Calculated properties

1. monoclinic Ni2BiAsP2 (space group #4): DFT (PBEsol) density of states within about 0.4 eV of the Fermi energy 0.360 states/eV per atom, ΔH_mix relative to NiAsP (Pca21) and NiBiP (Pca21) 39.90 meV/atom
2. gallium phosphide: DFT (PBEsol) polycrystalline shear modulus in the Voigt-Reuss-Hill approximation 53.17 GPa, Young's modulus (Voigt–Reuss–Hill average) 131.9 GPa, elastic constant C11 134.4 GPa, elastic constant C12 60.05 GPa, elastic constant C44 67.60 GPa, VRH Poisson's ratio 0.241; vs measured: shear modulus = 56.5 GPa, Young's modulus = 140 GPa, C11 = 141 GPa, C12 = 62.5 GPa (cubic, single crystal), C44 = 70.3 GPa (zincblende, 300 K), Poisson's ratio = 0.305 (298 K)